Calculated properties

cubic BN (F-43m) containing 5.3×10²¹ cm⁻³ substitutional S on N sites (6.25% site fraction), periodic neutral impurities, r2SCAN lattice of the undoped host, spin-orbit coupling neglected
functional: LAK on r2SCAN geometries
remark: the same calculation in HSE06 missed its lab check
calculated energy gap change of the dopant-free host with an equal number of excess electrons in a homogeneous neutralizing background: -0.099 eV
optical effective mass m*_opt of the dopant-free host with as many extra electrons and a uniform neutralizing background: 0.482 m_e
bare plasma energy of the jellium-doped host at the same electron density: 3.90 eV

interstitial H near the nitrided SiO2/4H-SiC(11-20) interface, 3.7 Å into the 4H-SiC from interface 1, bonded to 1 C + 1 Si at charge +1, bonded to 3 Si at charge -1, Fermi level at the VBM of 4H-SiC, against H2 molecules
functional: HISS
remark: one site in one model; not checked against measurements
formation energy of the +1 charge state: 0.24 eV
formation energy of the 0 charge state: 3.02 eV
formation energy of the -1 charge state: 4.69 eV

an extra Ti atom in amorphous TiB2, relaxed from the largest voids, mean over sites
functional: r²SCAN
remark: a learned potential made the glass
net Bader charge on Ti in the relaxed resting position: 1.32 e
volume enclosed by the zero-flux surfaces around Ti at its equilibrium site: 9.5 Å³
magnetic moment on Ti at its relaxed site: 0 Bohr magnetons
nearest-neighbor distance of Ti in the relaxed structure: 2.21 Å

Si–O scission in Si(OH)3-OH by H3PO4(aq), with 1 more explicit water and 1 M etchant, adduct-forming associative path
functional: ωB97M-V/C-PCM//B3LYP-D4
remark: this method missed its lab check; in ωB97M-V/SMD it lies below a neighboring minimum, so is no barrier from that side
free energy of TS1 (Si–O formation with H transfer) relative to the isolated reactants at 25 °C: 44.6 kJ/mol

single W adatom on a coherently strained Ag bilayer on a substrate of Ru(0001)
functional: RPBE
remark: not checked against measurements; the adatom is only metastable, as it can enter the surface; the search for paths was incomplete; a lower route may have been missed; a lower site may have been missed; the adatom is metastable, as it's lower once it enters or rearranges the surface; it may sink or react before it hops; the adatom is partly embedded, or the surface buckles under it; probably depends on the cell's size; the added element's arrangement is assumed
Ea for exchange with a surface atom: 0.026 eV

AlTi2C (P6_3/mmc), mode I cleavage on (10-10), MAX-phase structure, a corrugated cut whose sides interlock by 0.88 Å, with Al outermost on both sides
functional: r²SCAN
remark: not checked against measurements; r2SCAN probably overstates the clean faces' magnetism; this cut was chosen for its relaxed work, and a flat one may break fewer bonds
ideal work of separation W_sep to create two unrelaxed surfaces: 4.41 J/m²
ideal cleavage strength (rigid separation): 31.1 GPa
separation δ at maximum traction: 0.56 Å
rigid decohesion energy per bond crossing the cleavage plane: 0.96 eV

OH on Rh(211) with 7.5 preadsorbed C atoms per nm², cell cross-section 1.07 nm^2
functional: optB88-vdW//rev-vdW-DF2
remark: the same calculation in rev-vdW-DF2 missed its lab check on clean surfaces; the surface itself rearranges; the search may have missed a lower arrangement of the layer; may include a further rebuilding of the surface
energy of formation from H2O(g) and H2(g): -0.31 eV
adsorption energy relative to that on the clean surface (positive = destabilized): 0.31 eV

hafnon (HfSiO4), Al(Si)-Si(Hf) associate, charge 0, spin 1/2, about C1 symmetry, nucleus: Hf with 8 O at 2.10 to 2.43 Å, 3.54 Å from the atom with the most spin
functional: HSE06
remark: a lower, rearranged state exists; the isotropic part lacks core polarization
isotropic hyperfine coupling constant of ¹⁷⁷Hf: -8.71 MHz
¹⁷⁷Hf dipolar HFC A_dip (A∥ = A_iso + 2A_dip): 0.45 MHz

reaction Co(EtCp)2(g) + AlCl3(g) + 13/2 H2(g) → CoAl(s) + 7 C2H4(g) + 3 HCl(g)
functional: rev-vdW-DF2
remark: this method missed its lab check, putting depositions too far uphill
electronic energy of reaction: 3.74 eV
ΔG_rxn (200 °C, each gas at 1 bar): 2.32 eV
ΔG_rxn (300 °C, each gas at 1 bar): 1.92 eV
ΔG_rxn (400 °C, each gas at 1 bar): 1.54 eV

gaseous Cr(C11H14)(CO)3 (C11H14 has SMILES CC1Cc2ccccc2C1C), corresponding to the crystal of space group P212121 with a primitive cell of 4 formula units
functional: rev-vdW-DF2
dipole moment μ: 6.33 D
lowest harmonic frequency ω_min: 22 cm-1
average Cr–C bond length: 2.083 Å

O interstitial near the amorphous ZrO2/amorphous Al2O3 interface, charge-dependent bonding (+2: 1 Al + 1 O, -2: 3 Al), 2.7 Å within a-ZrO2 from interface 1
functional: HISS
remark: one site in one model; includes a wider rearrangement of the stack; the defect moves or rebonds away from this site; its depth differs with its charge; the same calculation in HSE06 missed its lab check
ε(+1/0) − E_VBM, a-ZrO2: 1.47 eV

bulk solid PdCl2 (Pnnm), etch reaction PdCl2(s) + 2 HI(g) → PdI2(g) + 2 HCl(g)
functional: RPBE//r2SCAN+rVV10
remark: only r2SCAN+rVV10 has a lab check's verdict; another spin state is close in energy
overall reaction energy, normalized per atom removed: 0.20 eV